First-principles data

formula & space group & case & functional & remark & result \\
\hline
Na$_3$GaI$_4$ & I4/mmm, #139 & neutral Ga-on-Na antisite defect (site 1 of 2), 32-atom cell & DD-RSH-CAM & - & computed largest energy gap near the Fermi level 3.162 eV; computed HOMO-LUMO gap 3.162 eV \\
ZnIn$_2$GeN$_4$ & I-42m, #121 & (100) surface, 9.5 Å film & hybrid DFT (HSE06) & doubtful: it includes the strain energy of another functional's geometry & surface energy 2.57 J/m^2 \\
CaAg6Ga4 & P-6m2 & - & r2SCAN+rVV10 & - & DOS within ~0.4 eV of E$_F$ 0.343 states/eV per atom \\
Cd3S2Se & P63mc & (10-10) surface, 7.3 Å film & DFT-LDA & - & E$_{vac}$ − E$_{CBM}$ 4.68 eV \\
Co$_2$AlSi$_2$ & P-3m1, #164 & Li substitutional on Al, 1 in 6 & hybrid DFT (HSE06) & - & DOS within ~0.4 eV of E$_F$ 0.285 states/eV per atom \\
HfZrInAl & P4mm, #99 & Ge substitutional on Al, 1 in 8 & hybrid DFT (HSE06) & doubtful: it includes the strain energy of another functional's geometry & substitution energy E$_{sub}$ -0.26 eV \\
ScHf$_2$Si$_2$ & P4/mbm, #127 & - & DFT (r2SCAN) & - & volume per atom 18.2 A^3/atom \\
NaLiB$_{12}$C$_2$ & Pm, #6 & - & DFT (r2SCAN) & - & polycrystalline shear modulus in the Voigt-Reuss-Hill approximation 190.6 GPa; Young's modulus (Voigt–Reuss–Hill average) 433.2 GPa; highest zone-center phonon frequency of the computed cell 1488 cm^-1; energy relative to the composition-weighted average of LiB$_6$C and NaB$_6$C in their Amm2 forms 0.227 meV per atom; polycrystalline Poisson's ratio ν (Hill average) 0.136; longitudinal sound speed in the polycrystalline material 13.54 km/s \\
Ga4Al4NP7 & Cm & neutral P vacancy (site 3 of 7), 32-atom cell, from the pure elements & DFT-LDA & doubtful: it includes the strain energy of another functional's geometry & defect formation enthalpy ΔH$_f$ 3.15 eV \\
Pb$_4$CdS$_5$ & Immm, #71 & - & DFT (PBEsol) & - & electron band mass 0.19 m_0 \\
Ga$_6$Al$_2$P$_7$Sb & P1, #1 & Zn substitutional on Al (next to 2 P and 2 Sb), 1 in 4 & PET-OMat-S (machine-learned potential) & - & substitution energy E$_{sub}$ 0.44 eV \\
HgTeCl & P-1, #2 & - & r2SCAN+D3(BJ) & - & formation enthalpy -0.50 eV atom⁻¹ \\
PdPt5AlIn & Immm & - & SevenNet-0 (machine-learned potential) & - & transverse elastic wave velocity in the polycrystal 1.738 km/s; Debye temperature Θ$_D$ from the average sound velocity 232.7 K \\
Ag2IrF6 & P-31m & neutral O interstitial, 27-atom cell & TM & - & DOS within ~0.4 eV of E$_F$ 0.478 states/eV per atom; spin polarization ratio near the Fermi energy -28.87 %; net spin magnetization integrated over the cell 4.196 Bohr magnetons; largest on-site spin moment 0.845 Bohr magnetons \\
MnIr5 & Cmmm & - & SevenNet-l3i5 (machine-learned potential) & - & lowest zone-center optical phonon frequency (negative if imaginary) 90.25 cm^-1 \\
Y$_6$BiSe$_5$ & C2/m, #12 & (010) surface, 6.1 Å film & hybrid DFT (HSE06) & doubtful: it includes the strain energy of another functional's geometry & surface energy 0.91 J/m^2 \\
CsRbY$_2$Se$_4$ & P-6m2, #187 & - & hybrid DFT (HSE06) & - & formation enthalpy -1.96 eV atom⁻¹ \\
Ba$_2$PtAl$_2$ & R-3m, #166 & (11-20) surface, 4.3 Å film & DFT (r2SCAN) & - & electron work function 2.38 eV \\
WMoGe$_4$ & - & slab model of the (110) surface, about 9 Å thick, with Ta for the outermost Mo & DFT (PBEsol) & - & DOS within ~0.2 eV of E$_F$ 0.680 states/eV per atom \\
HfCr2Al5 & C2/m & Y substituting for Hf, 1 in 4 & DFT (r2SCAN) & doubtful: the cells may be in different spin or electronic states, so their differences needn't come from the stated change & substitution energy E$_{sub}$ -3.88 eV \\
Cd5SeTe4 & I-4 & - & Stillinger-Weber (force field) & - & volume per atom 32.6 A^3/atom \\
L12 VCo$_3$ & - & Al substitutional on vanadium, 1 in 8 & MS-PBEl & doubtful: it includes the strain energy of another functional's geometry & substitution energy E$_{sub}$ -0.25 eV \\
RbK4F5 & C2/m & - & SevenNet-l3i5 (machine-learned potential) & - & K$_0$ 28 GPa \\
GdAuCu$_4$ & F-43m, #216 & Zn substitutional on Cu, 1 in 16 & OFR2 & doubtful: it includes the strain energy of another functional's geometry & substitution energy E$_{sub}$ -0.21 eV \\
HgZn$_2$Se$_3$ & Cc, #9 & - & DFT (PBEsol) & - & volume per atom 24.3 A^3/atom \\
Hf$_2$Nb$_2$S$_7$Te & Cm, #8 & N substitutional on S (site 2 of 7), 1 in 14 & PBEsol+DMFT & - & largest long-lived d-shell local moment in the paramagnetic state 0.245 Bohr magnetons; largest instantaneous d-shell magnetic moment 1.692 Bohr magnetons \\
YRhAu2 & P4/mmm & - & DFT (PBEsol) & - & DOS within ~0.4 eV of E$_F$ 0.173 states/eV per atom \\
SnS & P4/m, #83 & Te substitutional on S (site 1 of 2), 1 in 16 & rev-vdW-DF2 & doubtful: it includes the strain energy of another functional's geometry & substitution energy E$_{sub}$ 0.71 eV \\
CuAl$_2$Se$_4$ & P-42m, #111 & - & r2SCAN+SOC & - & DOS within ~0.4 eV of E$_F$ 0.511 states/eV per atom \\
Rh3Zn & P63/mmc & neutral Zn vacancy, 24-atom cell & DFT (PBEsol) & - & DOS within ~0.4 eV of E$_F$ 1.369 states/eV per atom \\
Ag$_2$SiS$_3$ & P2$_1$/c, #14 & Sb substitutional on S (site 3 of 3), 1 in 12 & DFT (r2SCAN) & - & substitution energy E$_{sub}$ 2.03 eV \\
RuAgCu$_2$ & P3m1, #156 & (11-20) surface, 4.0 Å film & DFT (PBEsol) & - & DOS within ~0.2 eV of E$_F$ 0.742 states/eV per atom; spin polarization ratio near the Fermi energy 8.65 %; largest on-site spin moment 0.860 Bohr magnetons \\